- Al₂Sr (11-20) surface (#191), 13.9 Å film: GGA-PBEsol E_vac − EF 3.77 eV
- CuIr₈ (100) surface (#139), 8.1 Å film: r²SCAN E_vac − EF 4.86 eV
- BaAu2Sn2 (P4/nmm), (100) surface, 4.8 Å film: LDA E_vac − EF 3.31 eV
- Nb5Ge (Cmmm), (010) surface, 13.5 Å film: vdW-DF3-opt1 E_vac − EF 4.98 eV